Calculations on Ni2AuZn [I-4m2] with BLYP (remark: doubtful: it includes the strain energy of another functional's geometry) yield a heat of formation of 0.01 eV atom⁻¹.